DFT results

KRbSiS₃ (space group C2/m) by r²SCAN+rVV10 => average Bader charge of Rb 0.83 e, average Bader charge of K 0.83 e, average Bader charge of Si 2.68 e, average Bader charge of S -1.45 e
C15H16IN3O5 (space group P-1) by r²SCAN+rVV10 => average Bader charge of C 0.38 e, average Bader charge of H 0.11 e, average Bader charge of O -1.18 e, average Bader charge of N -0.49 e, average Bader charge of I 0.01 e
AgPd₁₂Y₃ (space group P4/mmm) by DFT-r2SCAN => average Bader charge of Y 1.74 e, average Bader charge of Pd -0.45 e, average Bader charge of Ag 0.16 e
Cr₂Na₂As₂H (space group I4/mmm) by DFT-r2SCAN => average Bader charge of Na 0.82 e, average Bader charge of Cr 0.91 e, average Bader charge of As -1.45 e, average Bader charge of H -0.57 e
RuScB₄ (space group Cmmm) by DFT-r2SCAN => average Bader charge of Sc 1.72 e, average Bader charge of Ru 0.02 e, average Bader charge of B -0.43 e
Fe₄Hf₃Ge₂Si₂ (space group Immm) by DFT-r2SCAN => average Bader charge of Hf 1.59 e, average Bader charge of Fe -0.21 e, average Bader charge of Ge -1.25 e, average Bader charge of Si -0.70 e
Sn₄PtPd₂ (space group C2/m) by DFT-r2SCAN => average Bader charge of Pd -0.64 e, average Bader charge of Pt -1.06 e, average Bader charge of Sn 0.59 e
ScSr₂LiSi₂ (space group Ibam) by DFT-r2SCAN => average Bader charge of Li 0.85 e, average Bader charge of Sr 1.33 e, average Bader charge of Sc 1.45 e, average Bader charge of Si -2.48 e
Gd₂BaTe₄ (space group Pnma) by r²SCAN+rVV10 => average Bader charge of Ba 1.42 e, average Bader charge of Gd 1.77 e, average Bader charge of Te -1.24 e
RhSc₂Ge₂ (space group C2/m) by DFT-r2SCAN => average Bader charge of Sc 1.56 e, average Bader charge of Rh -1.15 e, average Bader charge of Ge -0.98 e
Mg₂NaCsAs₂ (space group P4mm) by r²SCAN+rVV10 => average Bader charge of Cs 0.69 e, average Bader charge of Na 0.83 e, average Bader charge of Mg 1.57 e, average Bader charge of As -2.34 e
K6NbTlAs4 (space group Pnma) by r²SCAN+rVV10 => average Bader charge of K 0.75 e, average Bader charge of Nb 1.29 e, average Bader charge of Tl -0.08 e, average Bader charge of As -1.43 e
GaTlCs₂Cl₆ (space group Fm3̄m) by r²SCAN+rVV10 => average Bader charge of Cs 0.89 e, average Bader charge of Tl 0.76 e, average Bader charge of Ga 1.68 e, average Bader charge of Cl -0.70 e
Y4Mg3Co (space group P4/mmm) by DFT-r2SCAN => average Bader charge of Y 1.08 e, average Bader charge of Mg -0.75 e, average Bader charge of Co -2.06 e
TiS₂Cl₂ (space group C2/m) by r²SCAN+rVV10 => average Bader charge of Ti 1.88 e, average Bader charge of S -0.34 e, average Bader charge of Cl -0.60 e
In₃BiTe₂ (space group I4/mmm) by r²SCAN+rVV10 => average Bader charge of Bi -0.34 e, average Bader charge of In 0.58 e, average Bader charge of Te -0.70 e
C₁₆H₄F₈S₄ (space group P2₁/c) by r²SCAN+rVV10 => average Bader charge of C 0.24 e, average Bader charge of H 0.13 e, average Bader charge of S 0.24 e, average Bader charge of F -0.67 e
HfN (space group P6₃/mmc) by DFT-r2SCAN => average Bader charge of Hf 1.92 e, average Bader charge of N -1.92 e
Bi₂NbZr₆ (space group P6̄2m) by DFT-r2SCAN => average Bader charge of Zr 0.88 e, average Bader charge of Nb -1.91 e, average Bader charge of Bi -1.69 e
Eu₂CuS₂O₁₄Te₂ (space group P1̄) by r²SCAN+U => average Bader charge of Eu 2.21 e, average Bader charge of Cu 1.28 e, average Bader charge of Te 2.43 e, average Bader charge of S 4.08 e, average Bader charge of O -1.34 e
Pd₅Ca₆ (space group Immm) by DFT-r2SCAN => average Bader charge of Ca 1.31 e, average Bader charge of Pd -1.57 e
BaS₂ (space group I4/mcm) by r²SCAN+rVV10 => average Bader charge of Ba 1.47 e, average Bader charge of S -0.73 e
LiSr₂BeB₃O₈ (space group P2₁/c) by DFT-r2SCAN => average Bader charge of Li 0.89 e, average Bader charge of Sr 1.68 e, average Bader charge of Be 1.76 e, average Bader charge of B 2.41 e, average Bader charge of O -1.65 e
Au₃RhNb₁₂ (space group Pmmm) by DFT-r2SCAN => average Bader charge of Nb 0.59 e, average Bader charge of Rh -1.72 e, average Bader charge of Au -1.80 e